1. C12H14Cl4N2O2U [P-1]: r²SCAN shifted to the HSE06 gap with spin–orbit coupling direct optical absorption onset E_onset at 1 μm⁻¹ 4.37 eV, calculated absorption onset relative to the band gap 0.38 eV, direct optical absorption onset E_onset at 10 μm⁻¹ 4.56 eV, absorption coefficient at 589 nm from direct transitions 0.00 per μm, theoretical maximum power conversion efficiency of a 0.5 μm thick solar cell from direct absorption 0.0 %
2. C21H15F2NO [P2_1]: r²SCAN+rVV10 hole effective mass along a 7.2 m_e, hole effective mass along [010] 48 m_e
3. Zr2Ni3PdIn2 [P-4m2]: r²SCAN B0 153 GPa
4. Hf(CN2)2 [Pbcn]: r²SCAN pressure derivative of the band gap 202 meV/GPa, calculated ∂Eg/∂(ln V) -3.56 eV, calculated V(∂Eg^dir/∂V) -3.56 eV, bulk modulus 17.7 GPa
5. BaPd2S3 [P4_12_12]: r²SCAN (remark: elastically unstable) calculated density 5.17 g/cm³
6. HfZrRh [P4/mmm]: r²SCAN 5d-projected local density of states at the Fermi level per eV per hafnium atom 0.57, 4d-projected local density of states at the Fermi level per eV per zirconium atom 0.59, 4d-projected local density of states at the Fermi level per eV per rhodium atom 0.57
7. TbPO4 [P2_1/c]: r²SCAN splitting of the top two valence bands 0.03 eV
8. K2Co(SeO4)2·2H2O [P-1]: r²SCAN+U elastic stiffness constant C24 7.7 GPa, elastic stiffness constant C25 -0.1 GPa, elastic stiffness constant C26 0.2 GPa, elastic stiffness constant C34 7.7 GPa, elastic stiffness constant C35 -1.1 GPa, elastic stiffness constant C36 -0.5 GPa
9. Ca2YbCu2O4Cl2 [I4/mmm]: r²SCAN+U 3d-projected local density of states at the Fermi level per eV per calcium atom 0.013, 5d-projected local density of states at the Fermi level per eV per ytterbium atom 0.005, 4f-projected local density of states at the Fermi level per eV per ytterbium atom 4.86, 3d-projected local density of states at the Fermi level per eV per copper atom 0.22, 2p-projected local density of states at the Fermi level per eV per oxygen atom 0.10, 3p-projected local density of states at the Fermi level per eV per chlorine atom 0.003
10. Ca2Sc2Bi2P [I4/mmm]: r²SCAN+rVV10 absorption cross section per unit volume of a small sphere in water from 400 to 700 nm 12 μm²/μm³, absorption cross section per unit volume of a small sphere in water from 700 to 1350 nm 4.9 μm²/μm³
11. Cs3BSe3O12 [P21/c]: r²SCAN calculated lowest direct bandgap 4.23 eV
12. Ca3BiP [R-3c]: r²SCAN+rVV10 average net Bader charge per Ca atom 1.41 e, average net Bader charge per Bi atom -2.05 e, average net Bader charge per P atom -2.17 e